Task: estimate the HSE06-D3(BJ)//r2SCAN+rVV10 result for the etch step (*O)SiF3 + Cl(g) → *O• + SiClF3(g) (Cl• breaking the last Si-O back bond, from the Si side; once the site has reacted with 2 HF) on amorphous SiO2 with 4.1 F/nm² (1.45 nm² cell, Si site starting with 1.56, 1.57 and 1.57 Å bonds to F and one 1.60 Å bond to O) (remark: not checked against measurements; one patch of a glass that a learned potential made; one site of one small amorphous model; the surface is metastable, as it has a lower form; without the halogen atom's spin-orbit coupling).
Answer: adsorption energy E_ads prior to reaction, with negative values for exothermic adsorption -0.19 eV, reaction energy from the separated reactants to the separated products 1.53 eV and reaction energy before product desorption, relative to the separated reactants 1.00 eV

Q: What does RPBE give for an individual P atom on the (100) surface of Pt (remark: the same calculation in r2SCAN+rVV10 missed its lab check on barriers)?
A: The hopping barrier along the easiest diffusion direction is 1.258 eV.

Q: What does RPBE//rev-vdW-DF2 give for the reaction Al(CH3CH(CH2)CH3)2(dmap)* → Al(CH3CH(CH2)CH3)2* + dmap* on Al-terminated Ni2Al3(10-11) (dmap: 1-dimethylamino-2-propoxide) (remark: this method puts whole depositions too far uphill)?
A: The reaction energy at infinite separation of the adsorbed species is -0.40 eV.

Q: What does r2SCAN+rVV10 give for the band of the antisymmetric W-C stretch of C bonded to O and W (one mode per cell) at the reacting site after the step W(CO)6 → W(CO)5* + CO* on bare Mo(110) surface (simulation cell of 1.1 nm²) (remark: the product may have lower forms)?
A: The average bond length for the stretching mode is 2.038 Å, the interatomic force constant along the bond axis, from the Cartesian Hessian is 8.0 eV/Å² and the contribution of the assigned motion to the band is 46 %.

Task: estimate the r2SCAN meta-GGA result for a substitutional chlorine impurity (Cl_O) in an amorphous oxide of Ga and Zn in the atomic ratio 5:1 (mean across sites) (remark: a learned potential made the glass; not checked against measurements; the sites that gave a value needn't be typical).
Answer: reaction energy ΔE for V_O (charge +2) + ½Cl2 → filled site (charge +1) with EF at the conduction band minimum (negative if favourable) -1.72 eV

Q: What does r2SCAN meta-GGA give for an interface-near V_Ge in pseudomorphically strained Ge on Si(001) (0.7 Å into the Ge from interface 1, at a site bonded to 2 Ge + 2 Si) (remark: one site in one model; one charge is only metastable; the same calculation in HSE06 missed its lab check)?
A: The (0/-1) charge transition level above the Ge VBM is -0.19 eV.

Q: What does DD-RSH-CAM give for a substitutional Y impurity at the Al site in GaAl3P4 (gallium aluminum phosphide) (P-43m, cubic) (alloy with an ordered atomic arrangement)?
A: The only stable charge state q is 0.00 e.

Q: What does r2SCAN meta-GGA give for Hf-substituted wurtzite AlN (cation-site fraction 6.25%) with compensating cation vacancies (cation-site fraction 2.08%) ((0001)-oriented film at -3% biaxial strain, single Al44Hf3N48 special quasirandom structure, lowest unconstrained polarization-switching path found for 48 formula units) (remark: not checked against measurements)?
A: The activation barrier for ferroelectric switching is 79.7 meV per formula unit.

Task: estimate the rev-vdW-DF2//r2SCAN+rVV10 result for the removal of one surface atom as TiF4(g) on reconstructed clean C54-TiSi2(001) after adsorption of 15.3 F per nm² (cell area 1.57 nm²) (remark: not checked against measurements; a rebuilt layer, which a real surface needn't reach; an upper bound).
Answer: E_removal (easiest site found, any ligands from the surface) 3.50 eV

Task: estimate the r2SCAN meta-GGA result for an O atom (bonded to 1 Ga and 3 Zn; 3.43 Å from the defect) at an O vacancy with one H 4.2 Å away (charge -1; as H on metal; the missing O was bonded to 4 Zn; the metals nearest to the vacant site are Zn at 1.5 Å, Zn at 1.7 Å, In at 2.1 Å, Zn at 2.7 Å and Zn at 3.3 Å) in In-Ga-Zn oxide (amorphous, 1:1:4 metal atomic ratio) (remark: not checked against measurements; a learned potential made the glass; it may ionize in a larger cell; metals trap two of the electrons, and in HSE06 such forms are almost never as stable as charge +1; without the cell's charged background, about 0.2 eV higher per unit of positive charge; with the core hole its sign may differ).
Answer: initial-state ΔBE(O 1s) vs. the O mean in the defect-free film 0.40 eV and defect-induced initial-state shift in the O 1s binding energy of the same atom 0.06 eV

Q: What does r2SCAN+rVV10 give for the reaction Ga(C2H5)* + F* + C2H6(g) → Ga(C2H5)2* + HF(g) at a top Ga atom (originally bonded to 5 F) on amorphous GaF3 (cell area 1.39 nm²) (remark: not checked against measurements; a state may be metastable; one site of one small amorphous model)?
A: The energy change on ligand uptake is 1.88 eV.

Task: estimate the r2SCAN meta-GGA result for an O atom (bonded to 3 In and 1 Zn; 3.73 Å from the defect) at interstitial H (charge +1; as a hydroxyl; nearest metals Ga at 2.6 Å, In at 2.6 Å, In at 2.8 Å, In at 3.0 Å and In at 3.3 Å) in amorphous In-Ga-Zn oxide (In:Ga:Zn = 4:1:1) (remark: such values missed their lab check; a learned potential made the glass; the structure isn't a minimum in HSE06; includes a lasting rearrangement of the glass).
Answer: ¹⁷O quadrupole coupling C_Q (eQV_zz/h) -2.55 MHz and asymmetry parameter η of the electric field gradient tensor 0.34

Q: What does one-shot HSE06 on r2SCAN+rVV10 orbitals and geometries give for a free-standing (-111) film of 6 cation layers cut from monoclinic (P21/c) HfO2 (with 2 H2O taken up on each face, doped with 1 Si for Hf per 44 Å² cell, dopants in the second cation layer) (remark: the same calculation in r2SCAN+rVV10 missed its lab check)?
A: The Si segregation energy relative to the slab centre (negative if favourable) is -0.375 eV per Si.

Q: What does RPBE give for tantalum cluster containing 6 atoms, supported on rhodium(111) (without surface reaction) (remark: the same calculation in r2SCAN+rVV10 missed its lab check; a larger cell may hold a lower, longer shape)?
A: The flat-lying to heaped or upright conversion energy is 0.42 eV.

Task: estimate the r2SCAN meta-GGA result for a substitutional Mg impurity at the Ga site next to a substitutional Cd impurity at the Ga site in wurtzite GaN (P63mc, hexagonal) (net magnetization 1 μB (q = -1), 0 μB (q = -2)) (remark: the pair isn't bound at some charges; from an extrapolated curve; such barriers missed their lab check, and real ones can be far lower).
Answer: hole capture barrier Eb (classical, CCD, initial charge state q = -2) 0.28 eV

Q: What does PW6B95-D3(BJ)//ωB97X-D3(BJ) give for the reactant complex of the gas-phase oxidative addition Ru(CH2CHCH2)2 + CH3OH → RuH(CH2CHCH2)2(CH3O) (singlet) (remark: not checked against measurements)?
A: The ΔH_298 with respect to the isolated reactants is -59.3 kJ mol⁻¹.